With HSE, we obtain for a (011)-oriented γ-tellurium(IV) oxide surface in P212121, no. 19 (outermost layer Te, subsurface 2 O, from the bulk band edges) an ionization potential of 6.97 eV.